First-principles data

the gas-phase protolysis WO(CH3O)F3 + CH3OH → WO(CH3O)2F2 + HF
functional: ωB97X-D3(BJ)
R_W–F (reacting bond in reactant 1): 1.86 Å
Mayer bond order (MBO) of the reactive W–F bond in the first reactant: 0.98
W partial charge in the first reactant (Hirshfeld scheme): 0.95 e
H–O interatomic distance for the bond undergoing reaction in the second reactant: 0.96 Å
Mayer bond order of the second reactant's reacting hydrogen–oxygen bond: 0.98